First-principles data

| Crystal | Space group | Case | Theory | Result |
|---|---|---|---|---|
| Cu₂InSeS₂ | Cc | - | PET-OMAD-S (machine-learned potential) | V/N 20.3 Å3/atom |
| Si₅C₃ | P3m1 | neutral v_C (site 2 of 3), 32-atom supercell | optB88-vdW | average DOS within approximately ±0.4 eV of the Fermi level 0.097 states/eV per atom |